First-principles data

ωB97M-V//ωB97X-D3(BJ) run on exit-channel complex of the gas-phase TiF4 + In(CH3)3 → Ti(CH3)F3 + In(CH3)2F ligand exchange, 2S+1 = 1 (remark: not checked against measurements) finished: enthalpy relative to the separated reactants at 298 K = -63.7 kJ mol⁻¹
PBE0-D3(BJ)//ωB97X-D3(BJ) run on reactant complex of the gas-phase ligand exchange Hf(N(CH3)2)3Cp + AlCl3 → Hf(N(CH3)2)3Cl + AlCpCl2, 2S+1 = 1 (remark: not checked against measurements) finished: enthalpy relative to the separated reactants at 298 K = -189.5 kJ mol⁻¹
PW6B95-D3(BJ)//ωB97X-D3(BJ) run on reactant complex of the gas-phase ligand exchange Ni(tmeda)Cl2 + AlI3 → Ni(tmeda)ClI + AlClI2, triplet; tmeda: tetramethylethylenediamine (remark: not checked against measurements) finished: enthalpy relative to the separated reactants at 298 K = -123.2 kJ mol⁻¹
PW6B95-D3(BJ)//ωB97X-D3(BJ) run on product complex of the gas-phase protolysis Al(CH3CH(CH3)O)(CH3)2 + CH3C(O)OH → Al(CH3C(O)O)(CH3)2 + CH3CH(CH3)OH, 2S+1 = 1 (remark: not checked against measurements) finished: enthalpy relative to the separated reactants at 298 K = -151.9 kJ mol⁻¹
PW6B95-D3(BJ)//ωB97X-D3(BJ) run on reactant complex of the gas-phase abstraction Sc(MeCp)3 + OH → Sc(cyclo[C(CH2)CHCHCHCH])(MeCp)2 + H2O, doublet state (remark: not checked against measurements) finished: enthalpy relative to the separated reactants at 298 K = -230.0 kJ mol⁻¹
PW6B95-D3(BJ)//ωB97X-D3(BJ) run on prereaction complex for gas-phase formation of In(OOH)Cl2 and HCl from InCl3 and H2O2 by protonolysis, 2S+1 = 1 (remark: not checked against measurements) finished: enthalpy relative to the separated reactants at 298 K = -65.8 kJ mol⁻¹
PBE0-D3(BJ)//ωB97X-D3(BJ) run on product complex of the gas-phase abstraction MoH2(EtCp)2 + OH → MoH2(cyclo[C(CHCH3)CHCHCHCH])(EtCp) + H2O, doublet state (remark: not checked against measurements) finished: enthalpy relative to the separated reactants at 298 K = -145.6 kJ mol⁻¹
PBE0-D3(BJ)//ωB97X-D3(BJ) run on reactant-side complex (gas-phase ligand exchange, ScHBr2 + SiH4 → ScH2Br + SiH3Br), 2S+1 = 1 (remark: not checked against measurements) finished: enthalpy relative to the separated reactants at 298 K = -40.7 kJ mol⁻¹
PW6B95-D3(BJ)//ωB97X-D3(BJ) (ωB97X-V for some structures) run on reactant complex of the gas-phase protolysis Ni(acac)2 + HCOOH → Ni(HCOO)(acac) + Hacac, triplet; Hacac: acetylacetone (enol), acac: acetylacetonate (remark: not checked against measurements; a ground state's spin is unsure) finished: enthalpy relative to the separated reactants at 298 K = -70.6 kJ mol⁻¹
PW6B95-D3(BJ)//ωB97X-D3(BJ) run on reactant-side complex (gas-phase ligand exchange, PtCl2(CO)2 + In(CH3)3 → Pt(CH3)Cl(CO)2 + In(CH3)2Cl), 2S+1 = 1 (remark: not checked against measurements) finished: enthalpy relative to the separated reactants at 298 K = -33.4 kJ mol⁻¹
PW6B95-D3(BJ)//ωB97X-D3(BJ) run on prereaction complex for gas-phase formation of SnF2 and HCl from SnClF and HF by protonolysis, 2S+1 = 1 (remark: not checked against measurements) finished: enthalpy relative to the separated reactants at 298 K = -34.0 kJ mol⁻¹
r2SCAN-D4//ωB97X-D3(BJ) run on the reactant complex of the gas-phase protolysis Al(CH3)2Cl + PH3 → Al(CH3)(PH2)Cl + CH4, singlet (remark: not checked against measurements) finished: enthalpy relative to the separated reactants at 298 K = -52.6 kJ mol⁻¹